We ran rVV10 on ordered Sn$_2$Se$_{1.5}$S$_{1.5}$ (P2/m) and found that its density of electronic states g(E) within roughly 0.4 eV on either side of the Fermi level is 0.467 states/eV per atom, its highest Γ-point phonon frequency of the simulation cell is 238.1 cm^-1 and its mixing enthalpy with respect to R$\bar{3}$m Sn$_2$Se$_3$ and R$\bar{3}$m Sn$_2$S$_3$ is 6.591 meV/atom.